Computed values

According to DFT-PBEsol, NaTl2InBr4 in P2/m has an enthalpy of formation of -1.02 eV per atom.